crystal & system & method & remark & work function Φ [eV] \\
\hline
ZrSiTe (zirconium silicon telluride) & sheet, uniaxial ε = +1% along the shortest lattice translation & r2SCAN & doubtful & 4.9 \\
Mo₂ReS₈W & sheet & r2SCAN & - & 4.2 \\
S₃SnTeTi & sheet, keeping the ZrSnTeS₃ lattice & rev-vdW-DF2 & doubtful & 6.0 \\
TaS₂ (tantalum disulphide) & sheet & rSCAN & - & 6.1 \\
ordered TiS₀.₅Se₁.₅ & sheet & r2SCAN & - & 5.5 \\
C₁₂Na & sheet & r2SCAN+rVV10 & doubtful & 3.2 \\
O₆OsRe & sheet, in-plane εxx = εyy = +1.6% & r2SCAN+rVV10 & doubtful & 6.1 \\
CoFeIP & sheet & rSCAN & doubtful & 3.1 \\
MoS₂Se₂Ta & sheet & PBEsol & doubtful & 5.9 \\
NbSnTe4 & sheet & PBEsol & - & 5.0 \\
AmOBr (americium(III) oxybromide) & sheet, in-plane εxx = εyy = +2.25% & PBEsol & doubtful & 5.4 \\
CrSbS4 & sheet & r2SCAN & not the ground state & 6.5 \\